Formula & System & Method & Remark & Result \\
\hline
CH$_3$-terminated amorphous SiO$_2$ (4.1 Si-CH$_3$ nm⁻²) & O atom (in C7H6O; bonded to C, and to Si of the surface) of reacted benzaldehyde (turned into C8H9O (with CH3 from the slab, on Si)), coverage 0.69 per nm² & HSE06 ΔSCF on r2SCAN+rVV10 geometries & its lab check passed, but had no case like this; one small patch, and a learned potential made the glass; other products may be lower & core-level O 1s binding energy (from the vacuum level of the adsorbate-free surface, calibrated to one measured line) 536.79 eV; core-level O 1s binding-energy shift (relative to the substrate's own line) -0.49 eV \\
bare Ru(0001) & O atom (bonded to H and C, and to Ru of the surface; donating an H bond to O) of intact adsorbed hexafluoroacetylacetone (enol), coverage 0.99 per nm² & RPBE ΔSCF on r2SCAN+rVV10 geometries & its lab check passed, but had no case like this & core-level O 1s binding energy (from the Fermi level, calibrated to one measured line) 532.33 eV \\